1. KSrCa3Co8GaGe7 (space group No. 107): r2SCAN+rVV10 exfoliation energy per unit area 31.5 meV/Å², exfoliation energy E_exf (dispersion term omitted) 23.5 meV/Å²
2. AlSi12C12NH (space group No. 156): r2SCAN+rVV10 exfoliation energy per unit area 25.8 meV/Å², IP of the freestanding monolayer 4.19 eV, isolated-layer net areal moment density m/A 0 μB per nm², theoretical bandgap difference ΔE_g (isolated layer minus bulk crystal) -0.81 eV, work function difference ΔΦ between the two faces of a free-standing layer 3.74 eV